Calculated properties

| compound | theory | remark | result |
|---|---|---|---|
| In₀.₀₆₂₅Al₀.₆₈₇₅Ga₀.₂₅As/AlAs, coherently strained to (001)-oriented GaAs | HSE06+SOC | - | electron barrier from the first layer into the second -0.159 eV; hole barrier from the first layer into the second 0.210 eV; computed first layer's gap 1.920 eV; computed second layer's gap 1.971 eV |
| InAlAs (81.25% In)/In₀.₃₁₂₅Ga₀.₆₈₇₅As₀.₈₇₅Sb₀.₁₂₅, coherently strained to (001)-oriented InP | HSE06+SOC | - | electron barrier from the first layer into the second -0.028 eV; hole barrier from the first layer into the second -0.199 eV; computed first layer's gap 0.751 eV; computed second layer's gap 0.524 eV |
| PbZr₀.₅Ti₀.₅O₃/LaAl₀.₂₅Lu₀.₇₅O₃, coherently strained to (001)-oriented LaInO₃ | a dielectric-dependent hybrid+SOC | this method failed a lab check: barrier for electrons | electron barrier from the first layer into the second 2.752 eV |
| AlPSb (12.5% Sb)/MgSTe (12.5% Te), coherently strained to (110)-oriented GaAs | HSE06+SOC | this method failed a lab check: barrier for electrons | electron barrier from the first layer into the second 0.411 eV |
| BaZr₀.₂₅Ge₀.₇₅O₃/PbHf₀.₂₅Ti₀.₇₅O₃, coherently strained to (001)-oriented BaZr₀.₂₅Ge₀.₇₅O₃ | a dielectric-dependent hybrid+SOC | this method failed a lab check: barrier for electrons | electron barrier from the first layer into the second -0.180 eV |
| In0.1875Al0.8125As/In0.4375Al0.5625As on GaAs0.6875Sb0.3125(001) | HSE06+SOC | - | electron barrier from the first layer into the second -0.131 eV; hole barrier from the first layer into the second -0.150 eV; computed first layer's gap 1.897 eV; computed second layer's gap 1.616 eV |
| InAs0.125P0.875/In0.875Al0.125P on InP(001) | HSE06+SOC | - | electron barrier from the first layer into the second 0.225 eV; hole barrier from the first layer into the second 0.114 eV; computed first layer's gap 1.234 eV; computed second layer's gap 1.573 eV |
| Al₀.₁₈₇₅Ga₀.₈₁₂₅As₀.₈₁₂₅P₀.₁₈₇₅/GaAs, coherently strained to (001)-oriented GaAs | HSE06+SOC | - | electron barrier from the first layer into the second -0.214 eV; hole barrier from the first layer into the second -0.166 eV; computed first layer's gap 1.684 eV; computed second layer's gap 1.304 eV |